Computed values

| compound | space group | case | method | remark | result |
|---|---|---|---|---|---|
| O vacancy with 2 added H atoms near the amorphous La2O3/amorphous SiO2 interface | - | 1.8 Å into the amorphous La2O3 from interface 1 | DFT (r2SCAN) | one site in one model; the defect moves or rebonds away from this site; a lower structure may be missing; the passivant doesn't stay bonded at the defect; an unsure charge correction; its depth differs with its charge; not checked against measurements | passivation reaction energy (negative if exothermic) exchanging atoms with H2 molecules (Fermi level at mid-gap of amorphous La2O3) -0.78 eV |
| Cu(dmap)2 adsorbed on Al-terminated θ-CuAl2(001) precovered with 15.9 Al per nm² | - | 1.83 nm² cell, dmap: 1-dimethylamino-2-propoxide | RPBE//rev-vdW-DF2 | the same calculation in rev-vdW-DF2 missed its lab check on clean surfaces; an adsorbed state may be short-lived; a bond is so stretched that an adsorbate may be little more than its pieces; the clean surface was searched harder than the layer; it binds differently on the clean surface | change in adsorption energy from the clean surface (positive if weaker) 0.02 eV |
| Au monomer at a close-packed step on W(110) | - | - | transition-state theory on RPBE with r2SCAN+rVV10's prefactor | the same calculation in r2SCAN+rVV10 missed its lab check on barriers; the search for paths was incomplete; a saddle lies slightly off the traced path | rate per path of descending the step by a hop (25 °C) 9.1e+08 s⁻¹; rate per path of descending the step by a hop (100 °C) 3.7e+09 s⁻¹; rate per path of descending the step by a hop (250 °C) 1.8e+10 s⁻¹; rate per path of descending the step by a hop (400 °C) 4.4e+10 s⁻¹ |
| bare Co(0001) surface | - | Si atom (bonded to 3 H and N, and to 2 Co of the surface) of intact adsorbed trisilylamine, coverage 1.19 per nm² | RPBE ΔSCF on r2SCAN+rVV10 geometries | not checked against measurements; at best metastable, as a reacted form is lower | core-level Si 2p3/2 binding-energy shift (relative to Si bonded to 3 H and N in gaseous SiH3(NSi2H6), after adding the adsorbate-free surface's work function) -1.86 eV |
| fluorine-terminated m-HfO2(001) with a bridging F density of 7.6 nm⁻² | - | Ge atom (bonded to 4 H) of intact adsorbed GeH4, coverage 0.95 per nm² | HSE06 ΔSCF on r2SCAN+rVV10 geometries | not checked against measurements; one of several forms of this termination; the surface is metastable, as it has a lower form; a 3p hole stands in for the 3d one | core-level Ge 3d5/2 binding-energy shift (relative to Ge bonded to 4 H in gaseous GeH4) -0.20 eV |
| single S atom inserted into amorphous WN | - | in one cell, at the highest saddle of the easiest endless path, with nearby atoms N 2.17, W 2.25, W 2.26, W 2.58, W 2.64, W 2.84 Å away, without zero-point energy | DFT (r2SCAN) | not checked against measurements; an unconverged hop may be higher; for H in metallic glasses such barriers are mostly above the measured ones; a learned potential made the glass | activation energy of permeation (per atom, from triplet S2 gas) 3.53 eV |
| beta-Ga2O3 | C2/m | Be on Ga's site next to Zr on Ga's site, charge +1, spin 1/2, on the Ga site with 4 O at a mean 1.84 Å and the Ga site with 6 O at a mean 2.00 Å, about C1 symmetry, nucleus: Zr with 6 O at 2.02 to 2.16 Å, part of the defect, 4.69 Å from the atom with the most spin | PBEsol on HSE06 geometries | the isotropic part lacks core polarization | axial ⁹¹Zr hyperfine coupling b (A∥ = a + 2b) -0.06 MHz |
| a single Cr adatom at an A step (with a square microfacet) of Ni(111) | - | - | transition-state theory on r2SCAN+rVV10 with RPBE's prefactor | this method missed its lab check on barriers | rate per path of hopping along the step's foot (25 °C) 2.9e+08 s⁻¹; rate per path of hopping along the step's foot (100 °C) 1.9e+09 s⁻¹; rate per path of hopping along the step's foot (250 °C) 1.6e+10 s⁻¹; rate per path of hopping along the step's foot (400 °C) 5.2e+10 s⁻¹ |
| zircon-type ZrSiO4 | - | Al-P pair (Al_{Si}–P_{Si}), charge +1, spin 1/2, about Cs symmetry, nucleus: Si with 4 O at 1.63 Å, 3.32 Å from the atom with the most spin | DD-PBE0 on HSE06 geometries | - | net spin on the atom (in its Voronoi cell) -0.001 electrons |
| amorphous In-Ga-Zn-O (In:Ga:Zn = 3:2:1) | - | In atom (bonded to 5 O at 2.08 to 2.23 Å), defect-free, quenched sample 5 | LAK on r2SCAN geometries | such values missed their lab check, which had only other elements; a learned potential made the glass; the sign means little, as η is near 1 | quadrupole coupling C_Q of ¹¹⁵In 221 MHz |
| bimolecular gas-phase exchange IrH(CO)4 + Zn(C2H5)2 → Ir(C2H5)(CO)4 + ZnH(C2H5) | - | - | ωB97M-V on a saddle from the learned potential OrbMol-v2 | not checked against measurements; DFT didn't confirm this saddle | transition-state electronic energy relative to the separated reactants (singlet path) 243.6 kJ/mol |
| PZT 50/50 | R3m | Ru replacing Zr | DD-RSH-CAM | - | distance from the Ru atom to its nearest neighbour, O (charge -4) 2.12 Å; displacement of the Ru atom from the lattice site (charge -4) 0.78 Å |
| clean rhenium (0001) surface | - | ordered monolayer of the carboxylic acid C9H18O2 (R-COOH → RCOO* + ½ H2, R = octyl) | r2SCAN+rVV10 on rev-vdW-DF2 geometries | this kind of calculation missed its lab check | packing density with the lowest energy per molecule (out of 3.81, 4.36 and 5.08) 4.36 molecules/nm² |
| bare α-quartz SiO2(0001) surface closed by Si–O–Si bridges | - | surface Si atom (bonded to 3 O, and to Cl of the adsorbate; 0.6 Å below the adsorbate-free surface's top heavy atom) beside the adsorbed product of the step HfCl4 → HfCl3* + Cl*, coverage 0.70 per nm² | HSE06 ΔSCF on r2SCAN+rVV10 geometries | its lab check passed, but had no case like this; the product may have lower forms | core-level Si 2p3/2 binding energy (from the vacuum level of the adsorbate-free surface, calibrated to one measured line) 109.05 eV; core-level Si 2p3/2 binding-energy shift (relative to the substrate's own line) 0.02 eV |
| amorphous InGaZnO4 generated with a cooling rate of 3 K/ps | - | Ga atom (bonded to 4 O; 3.86 Å from the defect) at an O vacancy with one H 3.7 Å away (charge -1; as H on metal; the missing O was bonded to 1 In, 1 Ga and 2 Zn; the metals nearest to the vacant site are Ga at 1.2 Å, Ga at 1.7 Å, Ga at 2.8 Å, Zn at 3.0 Å and In at 3.3 Å) | LAK on r2SCAN geometries | such values missed their lab check; a learned potential made the glass; it may ionize in a larger cell; metals trap two of the electrons, and in HSE06 such forms are almost never as stable as charge +1; the sign means little, as η is near 1 | quadrupole coupling C_Q of ⁷¹Ga -10.8 MHz |
| amorphous Ta2O5 with 4.7 OH per nm² | - | Al atom (in AlCl; bonded to Cl, and to 3 O of the surface) of the adsorbed product of the step O-H* + O-AlMeCl* → (O)2AlCl* + CH4 (earlier: AlMe2Cl monomer binds at O-H and loses Me as CH4), coverage 0.79 per nm² | HSE06 ΔSCF on r2SCAN+rVV10 geometries | not checked against measurements; one small patch, and a learned potential made the glass; the surface is metastable, as it has a lower form; the product may have lower forms | core-level Al 2p3/2 binding-energy shift (relative to Al bonded to 2 C and Cl in gaseous AlMe2Cl) -1.17 eV |
| amorphous In-Ga-Zn-O (In:Ga:Zn = 2:3:1) | - | O atom (neighbours Ga at 1.83 Å (which has 4 O), In at 2.07 Å (6 O), In at 2.21 Å (6 O)), defect-free, quenched sample 3, 1 eV broadening, energy scale calibrated to ZnO's measured peak | r2SCAN with a full core hole | not checked against measurements; a learned potential made the glass | peak cross-section of the O K-edge absorption (1st of 3 peaks) 0.80 Mb; peak cross-section of the O K-edge absorption (2nd of 3 peaks) 1.16 Mb; peak cross-section of the O K-edge absorption (3rd of 3 peaks) 0.35 Mb |
| O vacancy with added F near the Al2SiO5/GaN(0001) interface | - | 1.1 Å into the amorphous Al2SiO5 from interface 2, the N face, (000-1), of GaN against Al2SiO5 | HISS | one site in one model; a lower structure may be missing; not checked against measurements | binding energy (positive if bound) relative to a free F atom (Fermi level at the VBM of GaN) 3.43 eV; binding energy (positive if bound) relative to a free F atom (Fermi level at mid-gap of GaN) 5.46 eV |
| reaction HfCp2Cl2* + SiI3* → HfCp2Cl* + SiClI3* on Si-terminated HfSi(210) (axes b < c < a) | - | - | r2SCAN+rVV10//rev-vdW-DF2 | this method puts whole depositions too far uphill; an adsorbate has partly split; a pose with a barely broken bond is lower | reaction energy (each species adsorbed separately) 0.88 eV |
| O dangling bond on a single Si near the SiO2/Si(001) interface (model 3) | - | 5.3 Å into the amorphous SiO2 from interface 1, total charge 0, reaction: O-H + H′2 → O-H′ + HH′ | RPBE + transition-state theory with a kT/h prefactor | one path at one site in one model; the products have a lower arrangement; the same calculation in HSE06 missed its lab check | log10 of the zero-point-corrected reverse rate per second (at 125 °C) -22.0; log10 of the zero-point-corrected reverse rate per second (at 400 °C) -7.5 |
| wurtzite zinc oxide | P6_3mc | Ru replacing Zn, charge +2, no free-carrier scattering, 1e20 defects/cm³, averaged over directions | r2SCAN + T-matrix and Boltzmann transport | this method missed its lab check on dopants that give free carriers | lattice thermal conductivity at 300 K (with only the defect's mass change) 43.9 W/(m K) |
| zinc-blende GaAs | F-43m | B on Ga's site next to a vacancy of As, net spin 0 μB at charge +1 and 1 μB at charge 0, in a metastable form at charge 0 | HISS | such values missed their lab check | emission width at 0 K (electron capture at charge +1) 0.12 eV; emission width at 0 K (hole capture at charge 0) 0.19 eV |
| 4H-silicon carbide | - | Cl replacing C adjacent to vanadium replacing Si, in its lowest form at each charge | DFT (r2SCAN) | not checked against measurements | relaxation volume (charge +3, Fermi level at the valence band top) 12.9 Å³; relaxation volume (charge +3, Fermi level at the conduction band bottom) 14.0 Å³; slope of the formation energy with tensile biaxial strain in the (001) plane (charge +3, Fermi level at the valence band top) -552 meV/%; slope of the formation energy with tensile strain under uniaxial stress along [100] (charge +3, Fermi level at the valence band top, minimum over orientations) -223 meV/%; slope of the formation energy with tensile strain under uniaxial stress along [100] (charge +3, Fermi level at the valence band top, maximum over orientations) -217 meV/% |
| NH2 adsorbed on AlN(10-10), with one NH2 on each top Al and one H on each top N | - | coverage 1.08 per nm², intact | r2SCAN+rVV10 | - | shortest hydrogen bond (N-H···N, from the surface's H to the acceptor) 2.16 Å; largest change in N-H bond length on adsorption -0.003 Å |
| reaction 54/13 ZrAl3(s) + Zr(CH3O)(MeCp)2(CH3)(g) → 1/3 Al2O3(s) + 2.949 Al4C3(s) + 67/13 ZrC(s) + 10 H2(g) | - | - | r2SCAN+rVV10//rev-vdW-DF2 | this method missed its lab check, putting depositions too far uphill | electronic reaction energy -6.08 eV; reaction free energy with each gas at 1 bar (200 °C) -12.68 eV; reaction free energy with each gas at 1 bar (300 °C) -13.55 eV; reaction free energy with each gas at 1 bar (400 °C) -14.45 eV |
| interstitial C at the coincidence interface of Si-terminated NiSi2(111) with O-terminated α-quartz SiO2(0001) | - | one solute atom per 0.88 nm², matched at 7:4 surface cells, rotated by 19.1°, SiO2 strained by 2.4% and 2.4% | DFT (PBEsol) | the same calculation in r2SCAN missed its lab check; an idealized interface, with no sites tried inside the SiO2; the partner has distorted; the conductor would break within itself first; the bare oxygen-rich face may have a lower form | Rice-Wang change in the work of separation per solute atom (negative if embrittling) (solute on the NiSi2 fracture surface) -0.24 eV |
| a free-standing (01-11) film of 6 cation layers cut from hexagonal (P-3m1) La2O3 | - | indexed on a 3.9 × 3.9 × 6.1 Å cell, 2×1 cell, with 3 NH3 taken up on each face per 55 Å² cell | r2SCAN on r2SCAN+rVV10 geometries | not checked against measurements | surface energy (mean of both faces, relative to the crystal and free NH3 at 0 K) 0.2 J/m²; energy relative to the bulk hexagonal (P-3m1) phase and free NH3 at 0 K 59.2 meV per cation; energy change from the bare film (per NH3 taken up, negative if favorable) -0.619 eV |
| reaction AlH3(N(CH3)3)* → AlH3* + N(CH3)3* on Al/Co-terminated CoAl(110) precovered with 17.6 Co per nm² | - | 0.91 nm² cell | harmonic transition-state theory on RPBE//rev-vdW-DF2 | the barrier may be far too high, as the path may not begin at the reactant's lowest pose; may include the slab's own magnetism; the path may rise further; only an estimate, as no saddle converged; may be too fast, as any rise to the separated fragments isn't counted; further bonds break past the saddle | log10 of the reaction probability per collision from the gas (300 °C) -19.0 |
| tetragonal P42/nmc HfO2 with Ba and W substituting 6.25% and 6.25% of the cations, respectively | - | stress-free, one quasi-random Hf28Ba2W2O64 cell | r2SCAN+rVV10 | the tetragonal cell is distorted, and is tetragonal only on average | mean Bader charge of Ba 1.54 e; mean Bader charge of Hf 2.73 e; mean Bader charge of W 3.09 e; mean Bader charge of O -1.34 e |
| HfZrO4 | Pc | interstitial N, net spin 1 μB at charge 0 and 0 μB at charge -1 | DD-r2SCAN | one vibration describes it poorly; the host also self-traps holes; such barriers missed their lab check, and real ones can be far lower | classical capture barrier from the configuration-coordinate curves (hole capture at charge -1) 0.49 eV; Marcus capture barrier (hole capture at charge -1) 0.24 eV |
| amorphous In-Ga-Zn-O (In:Ga:Zn = 2:1:3) | - | In atom (bonded to 5 O at 2.04 to 2.30 Å), defect-free, quenched sample 7 | r2SCAN with semicore states | such values missed their lab check, which had only other elements; a learned potential made the glass | quadrupole coupling C_Q of ¹¹⁵In 431 MHz |
| bare Mo(110) surface | - | Si atom (bonded to 3 O and C) of intact adsorbed SiPh(OMe)3, coverage 0.65 per nm² | r2SCAN ΔSCF on r2SCAN+rVV10 geometries | its lab check passed, but had no case like this | core-level Si 2p3/2 binding energy (from the Fermi level, calibrated to one measured line) 102.51 eV |